Simulation summary

Calculations on V2NiSe4 in C2/m with r2SCAN+rVV10 (remark: doubtful: it includes the strain energy of another functional's geometry) yield a ΔHf of -0.71 eV per atom.